DFT results

1. orthorhombic Ni4InSi in #26: DFT (r2SCAN) resistivity–mean free path product along the worst axis 34.1 ×10⁻¹⁶ Ω m²
2. orthorhombic Mg8Zn2Al in #71: DFT (r2SCAN) σ_abs/V for a small spherical nanoparticle in water at λ = 400–700 nm 6.2 μm²/μm³, σ_abs/V for a small spherical nanoparticle in water at λ = 700–1350 nm 2.3 μm²/μm³
3. orthorhombic Zr2Ir2Zn in #71: DFT (r2SCAN) elastic constant C11 235 GPa, elastic constant C12 148 GPa, elastic constant C13 164 GPa, elastic constant C22 330 GPa, elastic constant C23 102 GPa, elastic constant C33 242 GPa
4. orthorhombic CaBiO3 in #62: DFT (r2SCAN) average atomic basin volume of calcium from Bader analysis 11.5 Å3, average atomic basin volume of bismuth from Bader analysis 17.4 Å3, average atomic basin volume of oxygen from Bader analysis 15.1 Å3
5. monoclinic CuIrS2 in #11: r2SCAN shifted to the HSE06 gap nb(589 nm) 3.65, principal refractive index at 589 nm (axis inclined 34° to c) 3.80, n(589 nm) at 52° from the a axis 3.90
6. triclinic C28H22N4O2 in #2: r2SCAN+rVV10 EFG Vzz (O) -15.1 ×10²¹ V/m², quadrupole asymmetry parameter for oxygen 0.26, O quadrupolar coupling constant CQ (absolute value) 9.36 MHz, highest-frequency O NQR line 2.77 MHz
7. orthorhombic Ta4NbW3 in #47: DFT (r2SCAN) tantalum 5d density of states at the Fermi energy per eV per tantalum atom 0.65, niobium 4d density of states at the Fermi energy per eV per niobium atom 1.20, tungsten 5d density of states at the Fermi energy per eV per tungsten atom 0.77
8. NaScGa2Cl6 in P21/c: r2SCAN+rVV10 mean Bader charge on sodium atoms 0.89 e, mean Bader charge on scandium atoms 2.02 e, mean Bader charge on gallium atoms 0.77 e, mean Bader charge on chlorine atoms -0.74 e
9. La6Al2N in Fm-3m: DFT (r2SCAN) minimum La–N interatomic distance 2.47 angstrom, minimum La–Al interatomic distance 3.58 angstrom
10. tetragonal CaAu2InAl in #129: DFT (r2SCAN) spectral width of the hyperbolic regime 0.00 eV, mean imaginary part of the interband dielectric function from 800 to 2500 nm 43
11. cubic antiperovskite Ni3CuN: DFT (r2SCAN) mean Ni spin moment together with the spin it induces in its surroundings 0.34 μ_B
12. trigonal CsPuMo2O8 in #164: r2SCAN+U distance to the convex hull 37 meV per atom, ρ 4.37 g cm⁻³
13. Zr3CoCu2 in Cmmm: DFT (r2SCAN) average atomic basin volume of zirconium from Bader analysis 15.3 Å3, average atomic basin volume of cobalt from Bader analysis 19.4 Å3, average atomic basin volume of copper from Bader analysis 18.6 Å3
14. C7H5BrO2 in P21/c: r2SCAN+rVV10 Br 4p orbital occupancy per atom 5.0, normalized first moment of the occupied Br 4p projected density of states about the VBM -2.53 eV
15. monoclinic Ta8NbW2 in #12: DFT (r2SCAN) resistivity–mean free path product along the worst axis 8.33 ×10⁻¹⁶ Ω m²
16. rhombohedral FeCoIr3 in #160: r2SCAN + spin-orbit coupling magnetic anisotropy constant K 8.11 MJ/m³, E_MCA 1.7 meV per magnetic atom, spin contribution to the magnetization 0.15 T
17. cubic BaSrCaFeO6 in #216: r2SCAN+U minimum Fe–O interatomic distance 1.84 angstrom, minimum Ca–O interatomic distance 2.24 angstrom, minimum Ba–O interatomic distance 2.89 angstrom, minimum Sr–O interatomic distance 2.89 angstrom
18. orthorhombic CsCeNiS3 in #63: r2SCAN+rVV10 Cs 5p orbital occupancy per atom 6.0, normalized first moment of the occupied Cs 5p projected density of states about the VBM -8.44 eV, Ce 5d orbital occupancy per atom 2.2, Ce 4f orbital occupancy per atom 1.1, normalized first moment of the occupied Ce 4f projected density of states about the VBM -1.06 eV, Ni 3d orbital occupancy per atom 8.6
19. rhombohedral Nb2CrCo3 in #166: DFT (r2SCAN) mean Cr spin moment together with the spin it induces in its surroundings 0.92 μ_B, mean Co spin moment together with the spin it induces in its surroundings 1.34 μ_B
20. monoclinic CsSbBr6 in #12: r2SCAN + spin-orbit coupling magnitude of the valence-band spin splitting 0.00 meV, linear-in-k valence-band spin-splitting parameter 0.00 eV Å, conduction-electron spin splitting 0.00 meV, linear spin-splitting coefficient of the conduction band 0.00 eV Å
21. monoclinic BaLu2Si3O10 in #11: r2SCAN + spin-orbit coupling magnitude of the valence-band spin splitting 0.00 meV, linear-in-k valence-band spin-splitting parameter 0.00 eV Å, conduction-electron spin splitting 0.00 meV, linear spin-splitting coefficient of the conduction band 0.00 eV Å
22. orthorhombic Mg8Au2In in #44: DFT (r2SCAN) resistivity–mean free path product along the worst axis 16.1 ×10⁻¹⁶ Ω m²
23. cubic MgHfCoNi in #216: DFT (r2SCAN) DOS(EF) (with SOC) 0.40 per eV per atom, E_coh with spin-orbit coupling 4.49 eV atom⁻¹
24. Y3Co2Pd in P4/mmm: DFT (r2SCAN) bare conduction-electron plasma energy Ep 4.49 eV, smallest principal value of unscreened ħω_p 4.14 eV, lowest plasmon excitation energy 11.90 eV, fraction of incident sunlight absorbed by an opaque specimen 48 %, daylight transmittance of a 10 nm film 28 %, spectral width of the hyperbolic regime 0.00 eV